Simulation summary

At the GGA-PBE level, HfCO4 [I41/amd] shows a density of 7.42 g/cm³, an energy above competing phases of 172 meV/atom and a cohesive energy of 6.69 eV/atom. According to r2SCAN+rVV10, Cs2CaScI6 [P-6m2] (remark: the crystal is unstable) has an energy to give off solid I of 1.98 eV per I atom.